First-principles data

When Al(N(CH3)2)2(ads) + CuCl(ads) → Al(N(CH3)2)2Cl(ads) + Cu(ads) on θ-CuAl2(101) with mixed Al/Cu termination is calculated with rev-vdW-DF2, the Cu-Cl distance in the transition state (breaking bond) is 2.33 Å, the Al-Cl distance in the transition state (forming bond) is 2.80 Å, the magnitude of the transition state's imaginary frequency (rigid slab) is 68 cm-1, the net Bader charge on the adsorbate in the transition state is -1.00 e and the zero-point correction to the forward barrier is -0.02 eV.